DFT results

When CaCu₃Mn₂Ru₂O₁₂ (space group C2/m, #12) is calculated with r2SCAN+U, the magnitude of the Mn quadrupole coupling constant is 21.7 MHz, the maximum manganese nuclear quadrupole resonance (NQR) frequency is 6.07 MHz, the zz component of the Ru electric-field-gradient tensor in its principal axis system is -4.08 ×10²¹ V/m², the (Vxx − Vyy)/Vzz at the Ru site is 0.76, the magnitude of the Ru quadrupole coupling constant is 45.4 MHz and the maximum ruthenium nuclear quadrupole resonance (NQR) frequency is 12.5 MHz.
When Mg₂PtGa₃ (space group P6₃/mmc, #194) is calculated with r2SCAN meta-GGA, the magnitude of the Ga quadrupole coupling constant is 15.7 MHz and the maximum gallium nuclear quadrupole resonance (NQR) frequency is 8.10 MHz.
When LaHfO₂N (space group I2₁2₁2₁, #24) is calculated with r2SCAN meta-GGA, the magnitude of the Hf quadrupole coupling constant is 1039 MHz, the maximum hafnium nuclear quadrupole resonance (NQR) frequency is 209 MHz, the zz component of the N electric-field-gradient tensor in its principal axis system is -2.87 ×10²¹ V/m², the (Vxx − Vyy)/Vzz at the N site is 0.04, the magnitude of the N quadrupole coupling constant is 1.42 MHz and the maximum nitrogen nuclear quadrupole resonance (NQR) frequency is 1.08 MHz.
We ran r2SCAN meta-GGA on MgHf₂O₅ (space group Cmcm, #63) and found that its magnitude of the Hf quadrupole coupling constant is 776 MHz and its maximum hafnium nuclear quadrupole resonance (NQR) frequency is 158 MHz.
We ran r2SCAN meta-GGA on VCrPt₆ (space group P6̄m2, #187) and found that its magnitude of the Cr quadrupole coupling constant is 3.09 MHz and its maximum chromium nuclear quadrupole resonance (NQR) frequency is 1.54 MHz.
We ran r2SCAN+U+rVV10 on CsLaCoCl₆ (space group C2, #5) and found that its magnitude of the La quadrupole coupling constant is 29.1 MHz, its maximum lanthanum nuclear quadrupole resonance (NQR) frequency is 6.19 MHz, its zz component of the Co electric-field-gradient tensor in its principal axis system is 8.02 ×10²¹ V/m², its (Vxx − Vyy)/Vzz at the Co site is 0.18, its magnitude of the Co quadrupole coupling constant is 81.4 MHz and its maximum cobalt nuclear quadrupole resonance (NQR) frequency is 17.4 MHz.
We ran r2SCAN+U on CoAu₂InO₆ (space group C2/c, #15) and found that its magnitude of the In quadrupole coupling constant is 320 MHz and its maximum indium nuclear quadrupole resonance (NQR) frequency is 52.9 MHz.
When TiVMnCo (space group P4mm) is calculated with r2SCAN meta-GGA, the magnitude of the V quadrupole coupling constant is 1.20 MHz, the maximum vanadium nuclear quadrupole resonance (NQR) frequency is 0.257 MHz, the zz component of the Mn electric-field-gradient tensor in its principal axis system is 0.75 ×10²¹ V/m², the (Vxx − Vyy)/Vzz at the Mn site is 0.00, the magnitude of the Mn quadrupole coupling constant is 5.97 MHz and the maximum manganese nuclear quadrupole resonance (NQR) frequency is 1.79 MHz.
We ran r2SCAN meta-GGA on Sr₂Zn (space group I4/mmm, #139) and found that its magnitude of the Zn quadrupole coupling constant is 0.674 MHz and its maximum zinc nuclear quadrupole resonance (NQR) frequency is 0.202 MHz.
We ran r2SCAN meta-GGA on ScPt₂In (space group P4/mmm, #123) and found that its magnitude of the In quadrupole coupling constant is 112 MHz and its maximum indium nuclear quadrupole resonance (NQR) frequency is 18.7 MHz.
We ran r2SCAN+rVV10 on CaPbMgCl₆ (space group P3̄1c, #163) and found that its magnitude of the Cl quadrupole coupling constant is 12.6 MHz and its maximum chlorine nuclear quadrupole resonance (NQR) frequency is 7.24 MHz.
When Sc₂Pt₄InGe (space group Amm2, #38) is calculated with r2SCAN meta-GGA, the magnitude of the Ge quadrupole coupling constant is 31.3 MHz and the maximum germanium nuclear quadrupole resonance (NQR) frequency is 5.02 MHz.
When Hf2ZrNiPd3As4 (space group Pm) is calculated with r2SCAN meta-GGA, the magnitude of the Ni quadrupole coupling constant is 3.27 MHz and the maximum nickel nuclear quadrupole resonance (NQR) frequency is 1.74 MHz.
We ran r2SCAN meta-GGA on Mg₂NiZn₂ (space group C2/c, #15) and found that its magnitude of the Ni quadrupole coupling constant is 3.75 MHz, its maximum nickel nuclear quadrupole resonance (NQR) frequency is 2.04 MHz, its zz component of the Zn electric-field-gradient tensor in its principal axis system is 6.34 ×10²¹ V/m², its (Vxx − Vyy)/Vzz at the Zn site is 0.38, its magnitude of the Zn quadrupole coupling constant is 18.7 MHz and its maximum zinc nuclear quadrupole resonance (NQR) frequency is 5.47 MHz.
When Ti6MnBi2 (space group P-62m) is calculated with r2SCAN meta-GGA, the magnitude of the Bi quadrupole coupling constant is 153 MHz and the maximum bismuth nuclear quadrupole resonance (NQR) frequency is 25.5 MHz.
When Sc₉In₂Al (space group P4/mmm, #123) is calculated with r2SCAN meta-GGA, the magnitude of the Al quadrupole coupling constant is 0.909 MHz and the maximum aluminum nuclear quadrupole resonance (NQR) frequency is 0.273 MHz.
We ran r2SCAN meta-GGA on Sc2Co2Ga3 (space group C2/m) and found that its magnitude of the Co quadrupole coupling constant is 29.6 MHz and its maximum cobalt nuclear quadrupole resonance (NQR) frequency is 5.79 MHz.
We ran r2SCAN meta-GGA on CrAsTe (space group P2₁3, #198) and found that its magnitude of the As quadrupole coupling constant is 218 MHz, its maximum arsenic nuclear quadrupole resonance (NQR) frequency is 109 MHz, its zz component of the Te electric-field-gradient tensor in its principal axis system is 37.2 ×10²¹ V/m² and its (Vxx − Vyy)/Vzz at the Te site is 0.00.
When NbNiP (space group Pnma, #62) is calculated with r2SCAN meta-GGA, the magnitude of the Ni quadrupole coupling constant is 6.52 MHz, the maximum nickel nuclear quadrupole resonance (NQR) frequency is 3.30 MHz, the zz component of the P electric-field-gradient tensor in its principal axis system is 2.89 ×10²¹ V/m² and the (Vxx − Vyy)/Vzz at the P site is 0.12.
When Pt2PdGe (space group Fmmm) is calculated with r2SCAN meta-GGA, the magnitude of the Ge quadrupole coupling constant is 29.5 MHz and the maximum germanium nuclear quadrupole resonance (NQR) frequency is 4.90 MHz.
When CsCaHgBr₅ (space group C2/c, #15) is calculated with r2SCAN+rVV10, the magnitude of the Ca quadrupole coupling constant is 2.36 MHz and the maximum calcium nuclear quadrupole resonance (NQR) frequency is 0.500 MHz.
When (NH₄)₂Zn(H₂P₂O₇)₂·2H₂O (space group P1̄, #2) is calculated with r2SCAN+rVV10, the magnitude of the Zn quadrupole coupling constant is 8.91 MHz and the maximum zinc nuclear quadrupole resonance (NQR) frequency is 2.47 MHz.
When TiVW (space group Imma, #74) is calculated with r2SCAN meta-GGA, the magnitude of the V quadrupole coupling constant is 1.78 MHz, the maximum vanadium nuclear quadrupole resonance (NQR) frequency is 0.350 MHz, the zz component of the W electric-field-gradient tensor in its principal axis system is 11.7 ×10²¹ V/m² and the (Vxx − Vyy)/Vzz at the W site is 0.43.
We ran r2SCAN meta-GGA on Fe₁₂Ge₃As₂ (space group R32, #155) and found that its magnitude of the As quadrupole coupling constant is 23.1 MHz and its maximum arsenic nuclear quadrupole resonance (NQR) frequency is 11.5 MHz.
When Hf₂Pd₂In (space group P4/mbm, #127) is calculated with r2SCAN meta-GGA, the magnitude of the Pd quadrupole coupling constant is 120 MHz, the maximum palladium nuclear quadrupole resonance (NQR) frequency is 32.0 MHz, the zz component of the In electric-field-gradient tensor in its principal axis system is 9.35 ×10²¹ V/m², the (Vxx − Vyy)/Vzz at the In site is 0.00, the magnitude of the In quadrupole coupling constant is 174 MHz and the maximum indium nuclear quadrupole resonance (NQR) frequency is 29.1 MHz.
We ran r2SCAN+U on Na₂NiF₅ (space group C2/c, #15) and found that its magnitude of the Ni quadrupole coupling constant is 38.7 MHz and its maximum nickel nuclear quadrupole resonance (NQR) frequency is 19.4 MHz.
When CaBiRh2O6 (space group R3) is calculated with r2SCAN meta-GGA, the magnitude of the Bi quadrupole coupling constant is 49.9 MHz and the maximum bismuth nuclear quadrupole resonance (NQR) frequency is 8.31 MHz.
We ran r2SCAN+rVV10 on Rb₂Cu₂PdBr₆ (space group C2/m, #12) and found that its magnitude of the Cu quadrupole coupling constant is 48.4 MHz and its maximum copper nuclear quadrupole resonance (NQR) frequency is 24.4 MHz.
When Ca₂Rh₃GaGe₄ (space group P4̄m2, #115) is calculated with r2SCAN meta-GGA, the magnitude of the Ga quadrupole coupling constant is 8.26 MHz and the maximum gallium nuclear quadrupole resonance (NQR) frequency is 4.13 MHz.
We ran r2SCAN meta-GGA on MnNi₆As (space group P4/mmm, #123) and found that its magnitude of the As quadrupole coupling constant is 13.2 MHz and its maximum arsenic nuclear quadrupole resonance (NQR) frequency is 6.61 MHz.
When SrMgPdAg (space group R3m) is calculated with r2SCAN meta-GGA, the magnitude of the Mg quadrupole coupling constant is 11.5 MHz, the maximum magnesium nuclear quadrupole resonance (NQR) frequency is 3.44 MHz, the zz component of the Pd electric-field-gradient tensor in its principal axis system is 4.49 ×10²¹ V/m², the (Vxx − Vyy)/Vzz at the Pd site is 0.00, the magnitude of the Pd quadrupole coupling constant is 71.7 MHz and the maximum palladium nuclear quadrupole resonance (NQR) frequency is 21.5 MHz.
We ran r2SCAN meta-GGA on BaMg₂Ag₄Zn (space group R3̄m, #166) and found that its magnitude of the Mg quadrupole coupling constant is 5.70 MHz, its maximum magnesium nuclear quadrupole resonance (NQR) frequency is 1.71 MHz, its zz component of the Zn electric-field-gradient tensor in its principal axis system is 0.71 ×10²¹ V/m², its (Vxx − Vyy)/Vzz at the Zn site is 0.00, its magnitude of the Zn quadrupole coupling constant is 2.10 MHz and its maximum zinc nuclear quadrupole resonance (NQR) frequency is 0.630 MHz.